Calculated properties

Compound & Symmetry & Theory & Volume [Å³ per atom] \\
\hline
NaSrRhF6 & P312, #149 & PET-MAD-S 1.6 (machine-learned potential) & 15.1 \\
FeNiCo2Ge8 & Immm, #71 & r²SCAN & 16.7 \\
Ba2SiTe4 & P21/m, #11 & PET-OMat-S (machine-learned potential) & 39.0 \\
HfPdZn4 & P6/mmm, #191 & MACE-MPA-0 (machine-learned potential) & 15.6 \\